Computed values

Co(0001) (clean surface), reaction Hf(NMe2)4 → C8H23HfN4* + H* (by C-H scission; Hf(NMe2)4 = tetrakis(dimethylamido)hafnium) at a full inhibitor layer of acetylacetone (enol) (bound by Hacac → C5H7O2* + ½ H2; 2.7 per nm²), 1.47 nm² cell / r²SCAN+rVV10 (remark: not checked against measurements; from a constrained structure, not a true saddle; the inhibitors move aside, over an unknown barrier) / apparent barrier (transition state vs. separated reactants) 1.17 eV / activation barrier from the adsorbed state 1.92 eV
gaseous WOF2, 10 Pa in 100 Pa of N2 / unimolecular rate theory on ωB97M(2)//PBE0-D3(BJ) (remark: the same calculation in ωB97M-V missed its lab check on main-group rates; the fastest channel needs a change of spin, so may be far slower) / log10 of an upper bound on the summed rates of all one-step unimolecular decomposition channels in s⁻¹ at 100 °C -67.6 / log10 of an upper bound on the summed rates of all one-step unimolecular decomposition channels in s⁻¹ at 200 °C -50.5 / log10 of an upper bound on the summed rates of all one-step unimolecular decomposition channels in s⁻¹ at 300 °C -39.4 / log10 of an upper bound on the summed rates of all one-step unimolecular decomposition channels in s⁻¹ at 400 °C -31.7
amorphous SiO2 with 4.1 OH per nm², reaction O-H* + MoO2Br2 → O-MoO2Br* + HBr at a full inhibitor layer of bis(dimethylamino)dimethylsilane (bound by SiMe2(NMe2)2 + H* → SiC4H12N* + C2H7N; 2.1 per nm²), 1.45 nm² cell, gas at 10 Pa / transition-state theory on optB88-vdW//r²SCAN+rVV10 (remark: not checked against measurements; an unconfirmed saddle; one patch of a glass that a learned potential made; the slab has a lower form; with estimated vibrations) / log10 of the site-normalised net rate (s⁻¹) at 250 °C, parallel reactions not considered -0.7 / log10 of the site-normalised net rate (s⁻¹) at 400 °C, parallel reactions not considered -0.8 / log10 of the site-normalised net rate (s⁻¹) at 550 °C, parallel reactions not considered -0.8
monoclinic (P21/c) HfO2 with Al on 12.5% of the cation sites and compensating vacancies on 3.12% of the O sites, clamped to the polar phase's (001) plane at +2% biaxial strain, in its own lowest orientation, one quasi-random Hf28Al4O62 cell / r²SCAN+rVV10 (remark: not checked against measurements) / tr(ε^S)/3 (static, relative) 17.7 / static out-of-plane κ at fixed strain, long and twofold axes in the film plane 20.2 / average high-frequency dielectric constant ε∞ 4.38 / smallest principal static relative permittivity, strain-clamped 14.5 / median principal value of the static relative permittivity tensor, constant strain 17.8 / ε_max^S (static, largest principal value) 20.8
the reaction Rh(C2H4)2(Cp)* → Rh(C2H4)(Cp)* + C2H4* on Rh(111) precovered with 1.9 (Cp) per nm², 1.57 nm² cell / harmonic transition-state theory on r²SCAN+rVV10//rev-vdW-DF2 (remark: the same calculation in rev-vdW-DF2 missed its lab check on clean surfaces' barriers; only an estimate, as no saddle converged; the slab's lower magnetic state isn't used; may be too fast, as any rise to the separated fragments isn't counted) / 200 °C forward rate constant, log10(k/s⁻¹) 2.5 / 300 °C forward rate constant, log10(k/s⁻¹) 4.7 / 400 °C forward rate constant, log10(k/s⁻¹) 6.2
gaseous CHBr2, name: dibromomethyl radical / PBE0-D3(BJ)//ωB97X-D3(BJ) / adiabatic ionization energy (AIE) 8.12 eV
gas-phase reaction ZrCl3 → ZrCl2 + Cl / a collision-limit estimate on PBE0-D3(BJ) with Lindemann falloff (remark: not checked against measurements; a ground state's spin is unsure) / log k upper limit (base 10, k in s⁻¹) at 300 °C and 100 Pa N2 -31.9
interstitial O in amorphous Ga-Zn oxide (Ga:Zn = 1:5), at a site where it rests at charge 0 as a peroxide ion, with O bonded to Zn at 1.93 Å, Zn at 2.08 Å, and O bonded to Zn at 1.94 Å, Zn at 1.98 Å / DD-PBE0 (remark: a learned potential made the glass; not checked against measurements, and a related check on crystals missed; a single hole may be bound too weakly; one site in one model; includes a lasting rearrangement of the glass; a lower form of another sort isn't counted) / (2-/-) thermodynamic transition level below the conduction band edge 2.39 eV / (2-/-) thermodynamic transition level above the valence band edge 1.19 eV
P21/c monoclinic phase of ZrO2 with Ce dopants occupying 12.5% of cation sites, clamped to the polar phase's (001) plane at -2% biaxial strain, in its own lowest orientation, one quasi-random Zr28Ce4O64 cell / r2SCAN (remark: not checked against measurements; the monoclinic phase is strongly distorted) / tr(ε^S)/3 (static, relative) 22.2 / clamped static out-of-plane κ for the long axis along the film normal and the 2-fold axis in the film plane 19.7 / average high-frequency dielectric constant ε∞ 5.08 / smallest principal static relative permittivity, strain-clamped 19.4 / median principal value of the static relative permittivity tensor, constant strain 21.1 / ε_max^S (static, largest principal value) 26.1
IrO2 (P42/mnm), H migration by the interstitial mechanism, no tunneling, in the slowest direction, within the (001) plane / r²SCAN+rVV10 + harmonic transition-state theory on rescaled r²SCAN geometries and vibrations (remark: not checked against measurements) / log10 of the diffusion coefficient in m²/s at 100 °C -29.5 / log10 of the diffusion coefficient in m²/s at 400 °C -19.0 / log10 of the diffusion coefficient in m²/s at 800 °C -14.2 / activation energy for diffusion from the Arrhenius slope at 400 °C 1.75 eV / log10 D0 (D0 in m²/s, T = 400 °C) -6.0
a free-standing (110) film of 8 cation layers cut from monoclinic (P21/c) Hf0.5Zr0.5O2, Hf and Zr in alternate planes, 2×1 cell, bare / r²SCAN+rVV10 (remark: not checked against measurements) / mean bond length in cation plane 1 from the higher-E_vac surface 2.070 Å / mean bond length in cation plane 2 from the higher-E_vac surface 2.129 Å / mean bond length in cation plane 3 from the higher-E_vac surface 2.125 Å / mean bond length in cation plane 4 from the higher-E_vac surface 2.131 Å / mean bond length in cation plane 5 from the higher-E_vac surface 2.131 Å / mean bond length in cation plane 6 from the higher-E_vac surface 2.125 Å
4-layer MoSe2 van der Waals homostructure in AbA-CaC-AcA-CaC registry, sites lettered from the bottom, anions in capitals / LDA (remark: not checked against measurements) / average electrostatic potential at the atoms of layer 2 relative to those of layer 1 (layers numbered from the bottom) 78.7 mV / average electrostatic potential at the atoms of layer 3 relative to those of layer 2 (layers numbered from the bottom) 1.0 mV / average electrostatic potential at the atoms of layer 4 relative to those of layer 3 (layers numbered from the bottom) -13.6 mV
Al on the Si site at the (114)[1-10] symmetric tilt grain boundary in C11b WSi2, one solute atom per 0.82 nm² / PBEsol (remark: not checked against measurements) / Rice-Wang embrittlement energy per solute atom, signed negative for embrittlers and positive for cohesion enhancers, solute at its lowest-energy site on either fracture surface 0.04 eV
TaSi2 (P6222, No. 180), F_i diffusion, in the slowest direction, nearly isotropic / r²SCAN + harmonic transition-state theory (remark: not checked against measurements; most of the impurity would be trapped at vacancies, so a measured diffusivity would be lower) / log10 of the diffusion coefficient in m²/s at 100 °C -14.6 / log10 of the diffusion coefficient in m²/s at 400 °C -11.0 / log10 of the diffusion coefficient in m²/s at 800 °C -9.4 / activation energy for diffusion from the Arrhenius slope at 400 °C 0.60 eV / log10 D0 (D0 in m²/s, T = 400 °C) -6.5
4H-SiC, Ti interstitial, net spin 3 μB at charge +1 and 2 μB at charge 0 / r2SCAN (remark: the spin is unsure) / ΔQ (+1/0) 0.69 amu^½ Å / peak atomic displacement for the +1/0 charge-state pair 0.06 Å
a-InGaO (In:Ga = 1:2), In atom (bonded to 6 O at 2.05 to 2.24 Å), defect-free, quenched sample 2 / r2SCAN (remark: such values missed their lab check, which had only other elements; a learned potential made the glass; the sign means little, as η is near 1) / ¹¹⁵In NQCC (C_Q) -181 MHz / quadrupolar asymmetry parameter ηQ 0.95